With GGA-PBEsol, we obtain for CrCo2 in Cm (at p = 4 GPa) a magnetization M of 0.12 μB/atom.
With r²SCAN, we obtain for magnesium manganese(III) oxide (MgMn2O4) in Cmcm a magnetization M of 1.14 μB/atom. Measurements on MgMn2O4 (phase not stated) find a saturation moment per atom of 0.029 μB (4.2 K, approximate).
Calculations on MnAg5Al in P4/mmm with GGA-PBEsol yield a magnetization M of 0.00 μB/atom.
With GGA-PBEsol, we obtain for CrGaB2O6 in R-3 (uniaxially strained by +2.25% along [0001]) a magnetization M of 0.30 μB/atom.
Calculations on Lu2Fe2O3Se2 in I4/mmm with SOGGA yield a magnetization M of 0.70 μB/atom.
With r²SCAN, we obtain for CuGa4MnSe8 in R3m (+1.5% biaxial strain parallel to (0001)) a magnetization M of 0.28 μB/atom.
With r²SCAN, we obtain for Na2MoF6 in P-31m (+1.5% biaxial strain parallel to (10-10)) a magnetization M of 0.22 μB/atom.
With PBEsol+SOC, we obtain for PuIn2 in Cmmm (remark: not the ground state) a magnetization M of 0.00 μB/atom.
Calculations on Mn2IrNi3Ga2 in P-4m2 with GGA-PBEsol yield a magnetization M of 0.97 μB/atom.
With PBEsol+U, we obtain for Eu in P63/mmc a magnetization M of 7.52 μB/atom.
Calculations on CrRh3 in Pm-3m (-1% biaxial strain parallel to (001)) with LDA yield a magnetization M of 0.26 μB/atom.
With HSE, we obtain for Mg2LaSmCu4 in P-6m2 (uniaxially strained by +1% along [0001]) a magnetization M of 0.77 μB/atom.
With HSE, we obtain for NaAgRuCl6 in P312 a magnetization M of 0.22 μB/atom.
With GGA-PBEsol, we obtain for CoTaMo4 in Cmmm (at the lattice parameters of TiTaMo4) a magnetization M of 0.33 μB/atom.
With BEEF-vdW, we obtain for α-O in C2/m (+2% uniaxial strain along [010]) (remark: doubtful: a reported test of magnetic order or of stability may not show what is said of it) a magnetization M of 1.00 μB/atom.
Calculations on rhodochrosite (manganous carbonate) in R-3c (uniaxially strained by -2% along [0001]) with GGA-PBEsol yield a magnetization M of 0.00 μB/atom.